DFT results

* wurtzstannite copper zinc tin sulfide, Hg-for-Zn substitution, 1 in 4: HISS+SOC computed widest DOS gap near the Fermi level E_F 1.607 eV, computed occupied-unoccupied gap 1.607 eV
* La2Y4LiAg5 (space group I4/mmm): PET-OMat-S (machine-learned potential) enthalpy of formation -0.25 eV/atom
* Rh5Al, thin film exposing the (101) face, about 11 Å thick ({331} on the underlying cubic axes): PBEsol unit-cell parameter a 2.726 Å, b lattice parameter 11.18 Å, mean NN distance 2.554 Å, out-of-plane distance between the outermost atoms 9.568 Å
* In5AlSb6 (space group P-4m2), neutral vacant In site (site 1 of 3), 24-atom cell, from the pure elements: MS0 (remark: doubtful: it includes the strain energy of another functional's geometry) E_f 2.70 eV